trimethylsilylated α-cristobalite SiO2(101) (2.4 OSiMe3/nm², 2.4 OH/nm²), band of the symmetric Si-C stretch of CH3 bonded to Si (one mode per cell) at the reacting site after the step O-H* + SiMe3(NMe2) → O-SiMe3* + HNMe2, in-plane cell area of 1.6 nm²; PBEsol (remark: one of several forms of this termination; the product may have lower forms); ⟨d⟩ of the stretching bonds: 1.867 Å